Calculated properties

1. Imm2 SrSi6N8(100) on Pm-3m BaZrO3(100): r²SCAN+rVV10 work of separation 1.90 J m-2, shortest interfacial contact distance 1.62 Å, interface dipole barrier 1.60 eV
2. orthorhombic SrNbO3 (010) on cubic Rh2P (100): r²SCAN+rVV10 work of separation 3.91 J m-2, shortest interfacial contact distance 2.27 Å, contact potential difference V_CPD -2.93 eV
3. cubic LaH2 (111) on orthorhombic AlGaN2 (010) [wurtzite (10-10)]: r²SCAN+rVV10 (remark: this method failed a lab check: work of separation) work of separation 1.81 J m-2
4. tetragonal Mo5Si3 (100) on tetragonal BaNb4O6 (001): r²SCAN+rVV10 work of separation 2.26 J m-2, shortest interfacial contact distance 2.01 Å, contact potential difference V_CPD 1.05 eV
5. ZnO (10−10) covered by Li (110): r²SCAN+rVV10 (remark: this method failed its lab check) work of separation 1.69 J m-2, min(W_sep, 2γ_metal) 1.10 J m-2, Young–Dupré contact angle 0 °
6. W (111) (Im-3m) on trigonal MgAl2C2 (0001): r²SCAN+rVV10 (remark: this method failed a lab check: work of separation) work of separation 2.69 J m-2
7. monoclinic HfS3 (001) on cubic BeTe (110): r²SCAN+rVV10 work of separation 0.23 J m-2, shortest interfacial contact distance 3.56 Å, interface dipole barrier 0.03 eV
8. tetragonal GeO2 (100) on tetragonal PrOBr (001): r²SCAN+rVV10 work of separation 0.21 J m-2, shortest interfacial contact distance 3.16 Å, interface dipole barrier 0.16 eV
9. tetragonal RuO2 (101) on tetragonal Mo5Si3 (110): r²SCAN+rVV10 work of separation 3.43 J m-2, shortest interfacial contact distance 1.84 Å, contact potential difference V_CPD 0.74 eV
10. cubic Cs2GeF6 (111) on tetragonal ZrO2 (101): r²SCAN+rVV10 work of separation 0.25 J m-2, shortest interfacial contact distance 3.02 Å, interface dipole barrier -0.46 eV
11. Pnma SrSnO3(001) on F-43m BP(110): r²SCAN+rVV10 work of separation 2.68 J m-2, shortest interfacial contact distance 1.45 Å, interface dipole barrier -1.39 eV
12. Pm-3m Sr3BiN(110) on Fm-3m ZrO2(110): r²SCAN+rVV10 work of separation 0.94 J m-2, shortest interfacial contact distance 2.45 Å, interface dipole barrier -0.48 eV
13. P63mc GaN(11-20) on P63mc InN(10-10): r²SCAN+rVV10 work of separation 1.83 J m-2, shortest interfacial contact distance 1.55 Å, interface dipole barrier 0.10 eV
14. P42/nmc HfO2(100) on P-31m CaSb2O6(10-12): r²SCAN+rVV10 work of separation 1.84 J m-2, shortest interfacial contact distance 1.99 Å, interface dipole barrier -0.64 eV
15. rhombohedral Bi4Se3 (0001) on rhombohedral MgPdF6 (0001): r²SCAN+rVV10 (remark: this method failed a lab check: work of separation) work of separation 0.49 J m-2
16. Pmmn Cu3Al(001) on R-3m Bi2Te2S(0001): r²SCAN+rVV10 (remark: this method failed a lab check: work of separation) work of separation 0.69 J m-2
17. monoclinic TaAs2 (20-1) on cubic Li2S (111): r²SCAN+rVV10 (remark: this method failed a lab check: work of separation) work of separation 0.39 J m-2
18. tetragonal LaCuOSe (102) on orthorhombic ZnSb (010): r²SCAN+rVV10 work of separation 0.62 J m-2, shortest interfacial contact distance 1.96 Å, interface dipole barrier -0.84 eV
19. C2/m Y2Si2O7(010) on R-3m AgInO2(01-12): r²SCAN+rVV10 work of separation 1.38 J m-2, shortest interfacial contact distance 2.11 Å, interface dipole barrier -0.92 eV
20. cubic MgSe (100) on tetragonal AgAlTe2 (101): r²SCAN+rVV10 work of separation 0.26 J m-2, shortest interfacial contact distance 2.76 Å, interface dipole barrier -0.39 eV
21. Cu3Au(111) on In2O3(11−20) (corundum structure): r²SCAN+rVV10 (remark: this method failed a lab check: a work of adhesion's change between two substrates) work of separation 1.35 J m-2, min(W_sep, 2γ_metal) 1.35 J m-2, Young–Dupré contact angle 100 °
22. tetragonal ZrO2 (001) on cubic Ge (100): r²SCAN+rVV10 work of separation 0.81 J m-2, shortest interfacial contact distance 1.93 Å, interface dipole barrier -0.10 eV
23. monoclinic HfZrO4 (001) [ferroelectric hafnia (100)] on rhombohedral Ge4As2Te7 (0001): r²SCAN+rVV10 work of separation 0.34 J m-2, shortest interfacial contact distance 3.15 Å, interface dipole barrier 0.19 eV
24. rhombohedral Ni3Se2 (01-12) on cubic Gd2Ti2O7 (110): r²SCAN+rVV10 (remark: this method failed a lab check: work of separation) work of separation 0.37 J m-2